DFT results

| crystal | symmetry | case | theory | remark | result |
|---|---|---|---|---|---|
| a free-standing (110) film of 6 cation layers cut from tetragonal (P42/nmc) Hf0.5Zr0.5O2 | - | indexed on a 3.6 × 3.6 × 5.2 Å cell, Hf and Zr in alternate planes, in-plane lattice relaxed, with areas as cut, bare | one-shot HSE06 on r2SCAN+rVV10 orbitals and geometries | not checked against measurements | γ_surf (mean of both faces) 1.7 J/m²; ΔE vs. bulk monoclinic (P21/c) 594.8 meV per cation; relative energy of the parent bulk polymorph, referenced to bulk monoclinic P21/c 125.9 meV per cation |
| amorphous HfO2 capacitor with TiN(001) electrodes and 5.2 excess O atoms per nm² | - | O atom (bonded to 1 Ti at 1.87 Å and 2 Hf at 2.18 to 2.20 Å; 2.8 Å from the defect's centre; 2.1 Å into the amorphous HfO2 from the electrode's outer plane) at Cl on N's site (in the electrode's outer plane) in a stack | r2SCAN ΔSCF | atoms' shifts narrowly missed their lab check; one small model of the interface; the stack has a lower, rebuilt form; includes a wider rearrangement of the stack; atoms move off their sites | ΔBE (O 1s, same atom, with defect minus without) 0.51 eV |
| LiPdIn2 | No. 225 | r2SCAN structure | LAK + Boltzmann transport with a constant relaxation time | the same calculation in r2SCAN missed its lab check on Hall coefficients for a constant mean free path | ordinary low-field Hall coefficient RH at 295 K (negative for electrons) 1.95 ×10⁻¹⁰ m³/C |
| the reaction AlH3(N(CH3)3)* → AlH2(N(CH3)3)* + H* on Ir(111) | - | - | RPBE//rev-vdW-DF2 | this method puts whole depositions too far uphill | ΔE_rxn (species adsorbed separately) -0.10 eV |
| CH3CHCHCCH adsorbed on IrAl(110) exposing both Al and Ir atoms | - | - | detailed balance with unit sticking on rev-vdW-DF2 | this method missed its lab check on binding energies | log10 of the thermal desorption rate constant k_des in s⁻¹ at 200 °C -10.0; log10 of the thermal desorption rate constant k_des in s⁻¹ at 300 °C -4.8; log10 of the thermal desorption rate constant k_des in s⁻¹ at 400 °C -1.1 |
| amorphous 2:2:1 indium-gallium-zinc oxide | - | O atom (bonded to 2 In and 1 Ga at 1.83 to 2.22 Å), defect-free, quenched sample 3 | r2SCAN | such values missed their lab check; a learned potential made the glass | oxygen-17 quadrupolar coupling C_Q 3.86 MHz; quadrupole asymmetry parameter η 0.42 |
| BaAlGeF | No. 129 | r2SCAN structure | LAK + Boltzmann transport with a constant mean free path | the same calculation in r2SCAN missed its lab check; the mean Hall coefficient's sign depends on the scattering that is assumed; may not be converged; so anisotropic that a polycrystal's value can lie far from the mean; numerically unsure, as it hardly conducts in one direction | low-field Hall coefficient R0 for H ∥ a at T = 295 K 70.1 ×10⁻¹⁰ m³/C; ordinary Hall coefficient R0 in the low-field limit (T = 295 K, H ∥ c, negative for electrons) 19.8 ×10⁻¹⁰ m³/C; directional mean of the ordinary Hall coefficient for ωcτ ≪ 1 at 295 K (RH < 0 for electrons) 53.3 ×10⁻¹⁰ m³/C |
| asymmetric 22.6° grain boundary (13 -11 3)/(7 13 -9) (Σ13) in fcc Rh | - | - | r2SCAN + Landauer transport | this method missed its lab check | specific resistance 0.396 fΩ m²; mean electron reflectance with the (13 -11 3) grain as the incident side 47.9 %; mean electron reflectance with the (7 13 -9) grain as the incident side 47.1 %; areal Landauer conductance 1.199 ×10¹⁵ S/m² |
| reaction Co(CH2CHCH2)(CO)3(g) + Al(C2H5)3(g) → CoAl(s) + 9/2 C2H4(g) + 3 CO(g) + H2(g) | - | - | ωB97M-V with measured sublimation enthalpies and rev-vdW-DF2's formation energy of the solid | this method missed its lab check | ΔH_298K for the reaction 1.53 eV |
| diffusion of the Si self-interstitial along the coincidence interface of Si-terminated CoSi2(111) with bcc Ta(110) | - | matched at 5:8 surface cells, rotated by 24.7°, Ta strained by 0.5% and -1.5% | RPBE | the same calculation in r2SCAN missed its lab check; an idealized interface; metastable, as the host can rebuild around the defect; the defect's lowest form includes an antisite, and might come apart | defect formation energy at the boundary minus that of the same defect in bulk CoSi2 -0.41 eV |
| bare W(110) | - | reaction PhPO3H2 → C6H6O3P* + H* (by O-H scission; PhPO3H2 = phenylphosphonic acid), 1.13 nm² cell, gas at 10 Pa | transition-state theory on r2SCAN+rVV10 | this method missed its lab check on sticking probabilities | log10 of the net rate per site in s⁻¹ at 150 °C, ignoring competing reactions 4.3; log10 of the net rate per site in s⁻¹ at 250 °C, ignoring competing reactions 4.3; log10 of the net rate per site in s⁻¹ at 350 °C, ignoring competing reactions 4.2; log10 of the net rate per site in s⁻¹ at 450 °C, ignoring competing reactions 4.2 |
| N dangling bond (backed by two Si) near the interface of nitrided SiO2 on Si0.75Ge0.25(110) strained to Si | - | 0.3 Å into the amorphous SiO2 from interface 2, total charge +1, reaction: N-H → bare N + H in a nearby bond | HSE06 | one path at one site in one model; the bonds that change differ from those named; a carrier stays in the bands, so the reacting atoms have another charge; not checked against measurements | activation barrier in the forward direction 3.24 eV |
| the gas-phase dissociation TaCl4I⁺ → TaCl4 + I⁺ | - | - | ωB97M-V//ωB97X-D3(BJ) | not checked against measurements; includes a large, rough spin-orbit shift | energy of dissociation at 0 K 3.12 eV |
| cubic diamond (C) | - | interstitial W (W_i), neutral, 1e20 defects/cm³, 300 K, relaxation-time approximation | r2SCAN + T-matrix and Boltzmann transport | this method missed its lab check | phonon frequency at 50% thermal conductivity accumulation 13 THz; phonon mean free path (MFP) at which cumulative κ reaches 50% of the total 110 nm |
| beta-Si3N4 | - | complex of P at the Si position and P at the Si position (P_Si–P_Si), charge +1, spin 1/2, about C1 symmetry, nucleus: Si with 4 N at 1.72 to 1.73 Å, 2.89 Å from the atom with the most spin | HSE06 | this charge is never the stable one; the isotropic part lacks core polarization | ²⁹Si isotropic hf coupling (Axx + Ayy + Azz)/3 -73.8 MHz; axial spin-dipolar term b of the ²⁹Si A-tensor (A∥ = a_iso + 2b) -4.96 MHz |
| amorphous InGaZnO4 with 6.9 OH per nm² | - | reaction O-Zr(NEtMe)3* + H2O → O-Zr(NEtMe)2(OH)* + HNEtMe (co-reactant's ligand exchange; following O-H* + Zr(NEtMe)4 → O-Zr(NEtMe)3* + HNEtMe; the grafted Zr is bonded to one O and one OH of the surface), 1.16 nm² cell | HSE06-D3(BJ)//r2SCAN+rVV10 | not checked against measurements; one patch of a glass that a learned potential made | adsorption energy before reaction, E(adsorbed) − E(separated) -0.87 eV; energy of reaction between isolated reactants and isolated products -1.00 eV; energy of reaction from isolated reactants to isolated products, at the best site identified -1.61 eV; ΔE_rxn from the separated reactants to the adsorbed products, prior to desorption -1.55 eV; product desorption energy 0.55 eV |
| N_O defect in a-In-Zn-O (In/Zn = 1/5) | - | mean over 3 sites with 2 In + 2 Zn around the defect's anion, Fermi level at the conduction band minimum, against ½N2 and ½O2 | HSE06 | a learned potential made the glass; not checked against measurements, and a related check on crystals missed; a single hole may be bound too weakly | E^f (q = 0) 4.69 eV |
| bare Co(0001) versus amorphous SiO2 with 4.1 OH per nm² | - | initial uptake of HfCl4 with no inhibitor, precursor at 10 Pa | transition-state theory on rev-vdW-DF2//r2SCAN+rVV10 (no better than guessing on published processes) | this method missed its lab check on sticking probabilities; first steps on ideal surfaces, not a film's selectivity; one patch of a glass that a learned potential made; the slab has a lower form; this approach missed its lab check on selectivity; uptake on Co(0001) may be too high | log10 of the uptake selectivity for Co(0001) over SiO2 (ratio of rates) at 150 °C 0.1; log10 of the uptake selectivity for Co(0001) over SiO2 (ratio of rates) at 250 °C 0.4 |
| gas-phase reaction (CH3)3CNH2 → CH3C(CH3)NH2 + CH3 | - | - | a collision-limit estimate on PBE0-D3(BJ) with Lindemann falloff | not checked against measurements | upper bound on the rate constant as log10(k/s⁻¹), 300 °C, 100 Pa N2 -10.0 |
| OH-terminated α-cristobalite SiO2(101), 4.9 single SiOH/nm² | - | reaction O-TaCl4* + ZnEt2 → O-TaEtCl3* + ZnEtCl (ligand swap with a co-reactant; following O-H* + TaCl5 → O-TaCl4* + HCl; the grafted Ta is bonded to one O and one OH of the surface), 1.63 nm² cell | HSE06-D3(BJ)//r2SCAN+rVV10 with a ωB97M-V cluster correction | not checked against measurements | adsorption energy before reaction, E(adsorbed) − E(separated) -0.71 eV; energy of reaction between isolated reactants and isolated products -0.25 eV; ΔE_rxn from the separated reactants to the adsorbed products, prior to desorption -1.08 eV; product desorption energy 0.83 eV |
| single Cd atom on freestanding 1H-TaS2 monolayer with an S divacancy formed by removing the top and bottom S atoms of one column | - | - | r2SCAN+rVV10 on rev-vdW-DF2 geometries | not checked against measurements; noisy, as this method makes the sheet falsely magnetic | through-sheet diffusion barrier from where the atom lands 2.31 eV |
| reaction cyclo[CCHCHCHCH]* → cyclo[CCCHCHCH]* + H* on Si-terminated TaSi2(10-12) | - | - | rev-vdW-DF2 | not checked against measurements; the surface itself rearranges | ΔE_rxn (species adsorbed separately) -0.26 eV |
| the gas-phase dissociative ionization e⁻ + SnOBr → SnBr⁺ + O + 2 e⁻ | - | - | B2GP-PLYP-D3(BJ)//ωB97X-D3(BJ) | not checked against measurements | 0 K thermochemical limit for the reaction 10.32 eV |
| amorphous 2:3:1 indium-gallium-zinc oxide | - | O atom (bonded to 1 In and 2 Ga; 2.64 Å from the defect) at interstitial H (charge -1; as a hydroxyl; nearest metals Zn at 2.5 Å, Ga at 2.5 Å, Ga at 2.6 Å, Ga at 2.8 Å and Ga at 3.2 Å) | LAK on r2SCAN geometries | such values missed their lab check; a learned potential made the glass; metals trap two of the electrons, and in HSE06 such forms are almost never as stable as charge +1 | oxygen-17 quadrupolar coupling C_Q 5.62 MHz |
| amorphous HfO2 with 6.7 OH/nm² | - | reaction ZrCp(NMe2)3 → Zr(C5H5)(NMe2)2* + NMe2* (ZrCp(NMe2)3 = (cyclopentadienyl)tris(dimethylamido)zirconium), 1.19 nm² cell | r2SCAN+rVV10 | one patch of a glass that a learned potential made; the saddle may be that of another motion | Bader atomic charge of the Hf atom taking part in the reaction, at the transition state 2.68 e; Bader atomic charge of the O atom taking part in the reaction, at the transition state -1.35 e; Bader atomic charge of the Zr atom taking part in the reaction, at the transition state 2.35 e; Bader atomic charge of the N atom taking part in the reaction, at the transition state -1.23 e |
| clean AlN(10-10) | - | surface Al atom (bonded to 3 N, and to O of the adsorbate; 0.1 Å above the adsorbate-free surface's top heavy atom; one of 2 alike) beside reacted acetylacetone (enol) (split into C5H7O2 (on Al and N) and H (on N)), coverage 1.08 per nm² | r2SCAN ΔSCF on r2SCAN+rVV10 geometries | its lab check passed, but had no case like this; its calibration, in a metal, may not carry over; other products may be lower | aluminum 2p3/2 ionisation energy referred to the adsorbate-free surface's vacuum level after calibration against a single measured line 78.02 eV |
| amorphous 1:3:2 indium-gallium-zinc oxide | - | O atom (bonded to 1 In and 2 Ga; 1.85 Å from the defect) at interstitial H (charge -1; as a hydroxyl; nearest metals Zn at 2.3 Å, Ga at 2.4 Å, Ga at 2.4 Å, In at 2.8 Å and In at 3.2 Å) | r2SCAN | not checked against measurements; a learned potential made the glass; metals trap two of the electrons, and in HSE06 such forms are almost never as stable as charge +1; includes a lasting rearrangement of the glass; without the cell's charged background, about 0.2 eV higher per unit of positive charge; with the core hole its sign may differ | O 1s binding energy shift in the initial-state approximation, relative to the O mean in the pristine film 0.36 eV; initial-state O 1s core-level shift (CLS) from the same atom's binding energy in the pristine structure 0.30 eV |
| two-atom system of uncharged Ne and Re in free space | - | lowest electronic state found, relative to the separate atoms | scalar-relativistic LDA | not checked against measurements | pair interaction energy at an interatomic distance of 0.6 Å 592.0 eV; pair interaction energy at an interatomic distance of 0.7 Å 333.1 eV; pair interaction energy at an interatomic distance of 0.8 Å 197.1 eV |
| gas-phase dissociative ionization e⁻ + InMeBr → InBr⁺ + CH3 + 2 e⁻ | - | - | ωB97M-V//ωB97X-D3(BJ) | not checked against measurements | 0 K thermochemical limit for the reaction 9.85 eV |
| single adsorbed ruthenium atom on (100)-oriented copper strained 3% in biaxial tension | - | - | r2SCAN+rVV10 | this method missed its lab check on metal adatoms; one such structure, met by chance | adsorption energy of the atom from vacuum, after it has incorporated into or reconstructed the surface -4.603 eV |
| the gas-phase dissociation SiEt3Cl → SiEt3 + Cl | - | - | B2GP-PLYP-D3(BJ)//ωB97X-D3(BJ) | not checked against measurements | bond dissociation energy at 0 K 5.03 eV |
| clean CoSi2(111) with the surface stacking sequence Si/Co/Si | - | C atom (in C2H6N; bonded to 3 H and N; one of 2 alike) of reacted Ta(NMe2)5 (split into C8H24N4Ta (on Co and Si) and C2H6N (on Si)), coverage 0.91 per nm² | r2SCAN+rVV10 | other products may be lower | C-H bond length (min) 1.09 Å; C-H bond length (max) 1.10 Å; bond length d(C-N) 1.45 Å; height above the topmost non-hydrogen atom of the adsorbate-free surface 2.5 Å |